First-principles data

SrCo2Ga5 (Immm), neutral Co-on-Ga antisite (8-fold site), 32-atom cell by PBEsol -> mean outward shift of the defect site's first shell of neighbours -0.080 Å, largest shift of a host atom 0.201 Å